N on O's site in beta-Ga2O3 in C2/m (threefold (two tetrahedral Ga neighbors) O site, neutral, 1 unpaired electron, 1e20 defects/cm³) was studied in PBEsol (partly with r2SCAN force constants) + T-matrix and Boltzmann transport (remark: the same calculation in r2SCAN missed its lab check; leaves out scattering by the defect's spin or reorientation), where its average inverse phonon lifetime due to defects at 1.5 THz equals 0.17 ns⁻¹, its average inverse phonon lifetime due to defects at 2 THz equals 0.70 ns⁻¹, its average inverse phonon lifetime due to defects at 3 THz equals 2.2 ns⁻¹, its average inverse phonon lifetime due to defects at 4 THz equals 14 ns⁻¹ and its average inverse phonon lifetime due to defects at 6 THz equals 34 ns⁻¹.
Within rev-vdW-DF2, CCCHCCC on Mo(321) (remark: this method missed its lab check) is found to have a ΔE_form (ref. CH4(g) and H2(g)) of 5.87 eV.